Simulation summary

amorphous InGaZnO4 (cooled at 270 K/ps), In atom (bonded to 5 O at 2.04 to 2.25 Å), defect-free, quenched sample 1
functional: LAK on r2SCAN geometries
remark: such values missed their lab check, which had only other elements; a learned potential made the glass
C_Q(¹¹⁵In): -229 MHz